Ru (space group P6_3/mmc), atomic Si_ads on the (0001) face, unreconstructed, with the A step (close-packed, with a square microfacet), on the vicinal (01-19) surface with terraces 10.5 Å wide on average, between A and B steps in turn, one Si per 8.1 Å of step, with Si at the step, bonded to 2 Ru of the step's foot, 2 Ru of the step's edge and 1 Ru of the terrace
functional: PBEsol
remark: not checked against measurements
energy relative to its best terrace site: -1.21 eV

Mo (space group Im-3m), atomic Br_ads on the (110) face, unreconstructed, with the step along [1-11], on the vicinal (5 4 -1) surface with terraces 11.5 Å wide, one Br per 8.1 Å of step, with Br at the step, bonded to 2 Mo of the step's edge and 1 Mo of the terrace
functional: r²SCAN+rVV10 on rescaled PBEsol geometries
remark: not checked against measurements
energy relative to its best terrace site: -0.10 eV